Computed values

We ran r2SCAN+rVV10 on the reaction In-O + H2 → In-H + H-O of one molecule with one In-O bond in amorphous phase of InGaZnO₄ (for cleavage of one typical In–O bond of length 2.26 Å, In center bound to 6 O, departing O bound to 2 Zn and 2 In, angles at O of 90°, 99° and 132° to the bond) (remark: this method missed its lab check on reaction energies; a learned potential made the glass; other bonds change too; the search is unsure in glasses with a metal; reducing the cations instead may be far more favourable) and found that its ΔrG at 25 °C and gas partial pressures of 1 bar each is 1.66 eV, its ΔrG at 400 °C and gas partial pressures of 1 bar each is 2.15 eV and its ΔrG at 900 °C and gas partial pressures of 1 bar each is 2.82 eV. We ran HSE06 on W on In's site in zinc-blende InP [F-43m] (in its lowest form at each charge) (remark: a doubtful electronic state) and found that its formation energy relative to the unstrained crystal at -1.5% hydrostatic volume strain, defect charge 0 is -65 meV, its formation energy relative to the unstrained crystal at +1.5% hydrostatic volume strain, defect charge 0 is 64 meV, its ΔE_form (-2% biaxial strain, (001) plane, q = 0) is -102 meV, its ΔE_form (+2% biaxial strain, (001) plane, q = 0) is 63 meV, its ΔE^f (q = 0, σ ∥ [110], ε = -1%) is -25 meV and its ΔE^f (q = 0, σ ∥ [110], ε = +1%) is 23 meV. When an As DB (backed by 2 Ga) near the Al₂O₃/GaAs(001) interface (As-terminated GaAs) (0.7 Å into the GaAs from interface 1, the upper As-terminated (001) face of GaAs against Al2O3, total charge 0, reaction: among the atoms of As• + HCl, a step that breaks Cl-H and forms As-H and Al-Cl) is calculated with RPBE + transition-state theory with a kT/h prefactor (remark: one path at one site in one model; a more direct path may be much lower; not checked against measurements), the base-10 logarithm of the zero-point-corrected forward rate in s⁻¹ at 125 °C is 10.8 and the base-10 logarithm of the zero-point-corrected forward rate in s⁻¹ at 400 °C is 11.9. When an O atom (bonded to 1 In and 2 Ga; 2.75 Å from the defect) at an O vacancy holding one H (charge +1; as H on metal; the missing O was bonded to 3 Ga; nearest metals Ga at 1.7 Å, Ga at 1.9 Å, Ga at 2.2 Å, In at 3.2 Å and Ga at 3.7 Å) in a-InGaO (In:Ga = 1:2) is calculated with HSE06 on r2SCAN geometries (remark: such values missed their lab check; a learned potential made the glass; includes a lasting rearrangement of the glass), the nuclear quadrupole coupling constant C_Q of ¹⁷O is 5.33 MHz. When one impact of a neutral 35 eV Ar atom on single free-standing layer of hexagonal BN (normal incidence, on a line 0.71 Å from B and 0.73 Å from N, both at the top, slab at 0 K, depth measured down from the highest host atom, negative above it) is calculated with r2SCAN molecular dynamics (remark: one trajectory, not a mean), the increase in potential energy at t = 1 fs is -0.03 eV, the increase in potential energy at t = 6 fs is 0.17 eV, the increase in potential energy at t = 11 fs is 1.94 eV, the increase in potential energy at t = 16.4 fs is 9.36 eV, the increase in potential energy at t = 21.9 fs is 16.11 eV and the increase in potential energy at t = 25.6 fs is 14.34 eV. When the gas-phase protolysis MoHCp(CO)3 + N2H4 → Mo(NH2NH)Cp(CO)3 + H2 is calculated with transition-state theory with Eckart tunneling on ωB97M-V//ωB97X-D3(BJ) (remark: this method missed its lab check on rates; part of the path wasn't followed, so the barrier may be higher), the log10 of the per-collision reaction probability at 100 °C in the high-pressure limit is -39.2, the log10 of the per-collision reaction probability at 200 °C in the high-pressure limit is -32.0, the log10 of the per-collision reaction probability at 300 °C in the high-pressure limit is -27.2 and the log10 of the per-collision reaction probability at 400 °C in the high-pressure limit is -23.8. When the (La(Hf)–v(O)) defect complex in zircon-type HfSiO₄ (charge 0, spin 1/2, about Cs symmetry, nucleus: O with 1 Si at 1.64 Å and 2 Hf at 2.11 to 2.32 Å, 3.29 Å from the atom with the most spin, mean of 2 alike) is calculated with HSE06 (remark: this charge is never the stable one), the principal component of A(¹⁷O) with the smallest absolute value is -2.82 MHz, the principal component of A(¹⁷O) with the second-largest magnitude is -2.98 MHz, the largest-magnitude principal value of the ¹⁷O hyperfine tensor is -8.36 MHz and the core spin-polarisation contribution to A_iso(¹⁷O) is 1.25 MHz. When an isolated Ni atom dissolved interstitially in an amorphous Si-rich SiN:H dielectric (H atomic fraction 13%) (q = +1, midgap Fermi level, mean over the most stable site in each supercell) is calculated with r2SCAN+rVV10 on r2SCAN geometries (remark: not checked against measurements; the glass is a bond-switching model; the glass settled further in some cells), the solution energy with bulk nickel as the reference state is 1.62 eV and the solution energy relative to an isolated Ni atom is -3.22 eV. We ran PBEsol on rescaled r2SCAN geometries on the V_Si–Ar complex in Mo₃Si [Pm3̄n, No. 223] (Ar at a site neighboring 12 Mo) (remark: not checked against measurements; the small cell strains the interstitial, raising its energy) and found that its interstitial Ar–vacancy binding energy without zero-point correction (positive = attractive) is 6.66 eV and its trapping energy of interstitial argon at the vacancy (positive if trapping is favourable, including r2SCAN zero-point energy) is 6.70 eV. We ran HSE06 + one-dimensional multiphonon theory on Ge(Hf) in ordered Hf₀.₅Zr₀.₅O₂ [Pc, No. 7] (net spin moment: 1 μB for charge -1, 0 μB for charge -2) (remark: one charge is never the lowest (negative U); such values missed their lab check badly, and real capture can be far faster) and found that its direct nonradiative multiphonon electron capture cross section at T = 300 K, initial charge state -1 is 8.3e-19 cm², its direct nonradiative multiphonon electron capture cross section at T = 150 K, initial charge state -1 is 1.4e-19 cm², its direct nonradiative multiphonon electron capture cross section at T = 450 K, initial charge state -1 is 2.4e-18 cm², its electron trapping coefficient at 300 K via direct multiphonon emission, trap charge state -1 prior to capture is 7.2e-12 cm³/s and its apparent activation energy for thermally activated electron capture, from σn(T) near 300 K, capture at charge -1 is 0.07 eV. When one impact of a neutral 15 eV Ar atom on p(2×2)-reconstructed Si(100) (initially bare, buckled dimers) after an uptake of 10.2 Cl atoms nm⁻² (θin = 0°, aimed 0.1 Å from the topmost atom, here Cl, along a line 0.10 Å from Cl 1.0 Å above the top and 1.68 Å from Si in the top level, surface at 0 K) is calculated with r²SCAN (remark: not checked against measurements; one trajectory, not a mean), the net energy change of the relaxed slab plus any departed species at rest, relative to the pristine slab and the free projectile is 3.71 eV. When P(O) in β-Ga₂O₃ [C2/m, No. 12] (O site surrounded by 3 Ga atoms averaging 1.91 Å away, m_tot(q = +2) = 1 μB, m_tot(q = +1) = 0 μB, q = +1 not in its ground-state configuration) is calculated with r²SCAN (remark: one charge is never the lowest (negative U); such values missed their lab check), the Franck–Condon relaxation energy in charge state +2 after a vertical transition from charge state +1 is 1.03 eV, the Huang–Rhys factor in charge state +2, starting from the geometry of charge state +1 is 30, the effective phonon energy ħΩ in charge state +2, along the +2/+1 configuration coordinate is 28 meV, the Franck–Condon relaxation energy in charge state +1 after a vertical transition from charge state +2 is 1.10 eV, the Huang–Rhys factor in charge state +1, starting from the geometry of charge state +2 is 30 and the effective phonon energy ħΩ in charge state +1, along the +2/+1 configuration coordinate is 30 meV. We ran ωB97X-D3(BJ) on the transition state of the gas-phase oxidative addition Ir(EtCp)(CO) + HCl → IrH(EtCp)Cl(CO) (triplet path) and found that its magnitude of the imaginary vibrational frequency is 242 cm-1, its Hirshfeld partial charge summed over the first reactant's atoms is 0.27 e and its sum of atomic spin populations over the first reactant is 1.38. We ran harmonic transition-state theory on RPBE//rev-vdW-DF2 on the reaction Ir(C2H4)2(acac)* → Ir(CH3C(O)CC(CH3)O)(C2H4)2* + H* on Ir(111) precovered with 6.2 CH3 per nm² (1.61 nm² cell, acac: acetylacetonate) (remark: may be too fast, as any rise to the separated fragments isn't counted; the reactant is unbound in this method, so this means little) and found that its 200 °C forward rate constant, log10(k/s⁻¹) is -29.3, its 300 °C forward rate constant, log10(k/s⁻¹) is -22.4 and its 400 °C forward rate constant, log10(k/s⁻¹) is -17.5. We ran HISS on N_O with added H near the a-Al₂O₃/a-InGaZnO₄ interface (depth in a-InGaZnO₄ = 2.7 Å, relative to interface 2) (remark: one site in one model; shallow levels aren't counted; the passivant doesn't stay bonded at the defect; a nearby site is lower; a lower state of another sort isn't counted; includes a wider rearrangement of the stack; a more oxidized form may be more stable; its depth differs with its charge) and found that its stable charge state at the VBM of amorphous InGaZnO₄ is 6 e. When a substitutional chlorine impurity (Cl_O) in an amorphous oxide of Ga and Zn in the atomic ratio 2:1 (charge -1, as a chloride ion, with two electrons trapped near it, with Cl bonded to Ga at 2.27 Å, Ga at 2.46 Å) is calculated with r²SCAN (remark: a learned potential made the glass), the ω_max of the defect (harmonic, host fixed) is 287 cm-1 and the QTAIM charge of that Cl atom is -0.63 e.